Simulation summary

1. Ge hopping along Si²⁺-O-Ge(for Si³⁺) at a Si(001)/SiO2 interface, model A (across 20: Si-O-Si 147°): PET-MAD (a learned potential) formation energy relative to the atom in crystalline Si 3.30 eV, energy change in the hop -0.959 eV
2. Σ3(112) GB in Ir with interstitial S at site 1 in a 2× supercell: PET-MAD (a learned potential) segregation energy per defect -0.498 eV, boundary energy 0.623 J/m², excess volume 0.479 Å
3. O hopping along Si³⁺-CH2(for O)-Si⁴⁺ at a Si(001)/SiO2 interface, model A (across 2: Si-O-Si 124°): PET-MAD (a learned potential) formation energy relative to the atom in crystalline Si 0.812 eV, migration barrier 1.69 eV
4. Σ7(123) grain boundary in Cu with substitutional S at its most open site: r²SCAN (our DFT code, on a learned potential's structure) specific resistance 0.8965 fΩ m²
5. atom of boron jumping across site 2 along the 125° Si(III)–O–Si(IV) linkage at the interface of silicon (001) with SiO$_2$ (model B): PET-MAD (a learned potential) formation energy relative to the atom in crystalline Si 1.23 eV, energy change in the hop -0.360 eV
6. In for Si in plane 4 (site 1, with 4 Si as neighbours) at a contact of amorphous Ti0.33Si0.67 on Si, sample 2: a tunnelling model on HSE06+SOC log10 of the contact resistivity in Ω cm² -9.23
7. oxygen on a monolayer of Pt on Ir(111), after 1000 L of O2 at 350 K: the mean of r²SCAN and BEEF-vdW adsorption energy of the last O atoms -0.636 eV, mean O adsorption energy -0.567 eV
8. a (10-12) grain boundary in Ru with B in hole 1 and B in hole 2 and B in hole 3: PET-MAD (a learned potential) segregation energy per defect -1.09 eV, excess volume 1.15 Å
9. interstitial P in the amorphous film of an a-Ti$_{0.50}$Si$_{0.50}$/Si contact (site 1, 2 Ti and 5 Si neighbors, wide sample 3): PET-MAD (a learned potential, unrelaxed) segregation energy from the bulk 1.83 eV
10. Σ19(116) grain boundary in Mo with S at interstitial site 1, O at interstitial site 2 and substitutional O at the tight site: DFT (r2SCAN) segregation energy per defect -2.38 eV, excess volume 1.15 Å, specific resistance 1.506 fΩ m²
11. wide sample 2 of the Se-doped a-Ti$_{0.50}$(Si,Ge)0.50/Si$_{0.5}$Ge$_{0.5}$ contact stack (dopant on Ge site 16 of the film, coordination shell of 8 Ti): r²SCAN (VASP, relaxed) segregation energy from the bulk -2.56 eV, shift of the electron barrier 0.0159 eV, volume added by the dopant 0.319 Å³
12. insertion of CCl(SH) into the H$_3$C–SiH$_3$ bond: OrbMol (a learned potential, on PBE0 structures) insertion barrier 65.62 kJ/mol, reaction energy -243.21 kJ/mol, singlet-triplet gap of the attacker 101.99 kJ/mol
13. chemisorbed O on 1 ML of Ir on Ru-covered Os(0001): BEEF-vdW (Quantum ESPRESSO) O adsorption energy at 1/4 ML -1.27 eV, O adsorption energy from 1/4 to 1/2 ML -0.982 eV, O adsorption energy from 1/2 to 1 ML -0.0403 eV
14. Σ27(115) grain boundary in Rh with C at interstitial site 1, F at interstitial site 2 and substitutional F at the loose site: PET-MAD (a learned potential) segregation energy per defect -1.65 eV, boundary energy -2.95 J/m², excess volume 1.77 Å
15. Σ3(112) grain boundary in Mo with O in hole 1 and S in hole 2 and C in hole 3, in a 3-fold cell: LDA (CP2K, on a learned potential's structure) specific resistance 1.216 fΩ m²
16. O$_2$ on the bare Ag(111) surface: the mean of r²SCAN and BEEF-vdW (remark: may be unconverged) work function before O2 arrives 4.55 eV
17. O hopping along Ga(for Si⁰)-Si²⁺-CH2(for O) at a Si(111)/SiO2 interface, model C (entry 45: Si-Si 2.42 Å, Si-O-Si 139°) with charge -1: PET-MAD (a learned potential) energy change in the hop 1.68 eV, migration barrier 3.78 eV
18. Σ = 17 (334) boundary in molybdenum: DFT (r2SCAN) boundary energy 2.04 J/m², excess volume 0.212 Å, specific resistance 0.7068 fΩ m²
19. chlorine-substituted Σ5(310) grain boundary in tungsten (roomy site): PET-MAD (a learned potential) segregation energy per defect -3.48 eV, boundary energy -1.36 J/m², excess volume 1.10 Å
20. O/Zr(0001) after exposure to 30 L of O$_2$ at 300 K: kinetic Monte Carlo on PET-MAD (a learned potential) oxygen coverage 0.91 ML
21. B_Si defect at film site 10 of Si/a-Ti$_{0.33}$Si$_{0.67}$ interface sample 4 (coordination environment: 7 Ti, 2 Si): PET-MAD (a learned potential, unrelaxed) segregation energy from the bulk -0.483 eV
22. a Σ13(134) grain boundary in Cu with C in hole 1 and C for its tight atom: PET-MAD (a learned potential) segregation energy per defect -1.16 eV, boundary energy -0.225 J/m², excess volume 0.571 Å
23. Si⁰→Si²⁺→O migration step of S in the Si(001)/SiO$_2$ interface structure (entry 55 of model A, with Si–Si = 2.37 Å and ∠(Si–O–Si) = 148°): r²SCAN (VASP, relaxed, test path: True) energy change in the hop 2.61 eV, migration barrier 3.72 eV
24. Si-site Sn at the junction of amorphous Ni$_{0.50}$Si$_{0.50}$ with Si (sample no. 2, layer 2, site no. 4, local environment: 1 Ni, 4 Si): r²SCAN (VASP, relaxed) segregation energy from the bulk 0.113 eV, shift of the electron barrier -0.106 eV, volume added by the dopant 8.68 Å³
25. carbon replacing silicon at site 2, surrounded by 2 Ti, 1 Ge and 2 Si, in an amorphous Ti$_{0.33}$(Si,Ge)0.67 film contacting Si$_{0.5}$Ge$_{0.5}$ (sample 2): DFT (r2SCAN) volume added by the dopant -13.5 Å³, energy left once the dopant is taken out 0.00017 eV, volume change left once the dopant is taken out, in size 0.050 Å³
26. Si-site Sb at the junction of amorphous Co$_{0.50}$Si$_{0.50}$ with Si (sample no. 4, layer 1, site no. 3, local environment: 3 Co, 2 Si): r²SCAN (VASP, relaxed) segregation energy from the bulk -0.561 eV, shift of the electron barrier -0.177 eV, volume added by the dopant 6.06 Å³
27. silicon contacted by amorphous Ti$_{0.50}$Si$_{0.50}$ (wide sample 3) with the Si atom at site 7 of plane 1 (first neighbours: 5 Ti, 2 Si) replaced by S: HSE06+SOC segregation energy from the bulk -2.66 eV, shift of the electron barrier 0.00257 eV
28. C_Si defect at film site 1 of Si/a-Ti$_{0.50}$Si$_{0.50}$ interface sample 11 (coordination environment: 6 Ti, 2 Si): DFT (r2SCAN) volume added by the dopant -6.83 Å³, energy left once the dopant is taken out 0.00028 eV, volume change left once the dopant is taken out, in size 0.22 Å³
29. one carbon atom migrating via the Si⁰–Si⁺¹–O pathway (entry 55, with a 2.30 Å Si–Si bond and a 148° Si–O–Si angle) at the model A interface between (110) silicon and SiO$_2$ at a strain of -8.0%: PET-MAD (a learned potential) energy change in the hop 3.65 eV, migration barrier 3.67 eV
30. Σ17(410) boundary in copper missing its loosely packed atom: DFT (r2SCAN) segregation energy per defect 0.0693 eV, boundary energy 1.74 J/m², excess volume 0.810 Å, specific resistance 0.2661 fΩ m²
31. Se hop in SiO$_2$ (amorphous, model B, path Si(4+)-N-Si(4+), O replaced by N in the bridge, across #1, Si-O-Si 114 deg): r²SCAN (VASP, relaxed) energy change in the hop -0.114 eV, migration barrier 0.675 eV
32. Σ9(114) grain boundary in W with H at interstitial site 1 and C at interstitial site 3: LDA (SIESTA, on a learned potential's structure, single-ζ) specific resistance 1.237 fΩ m²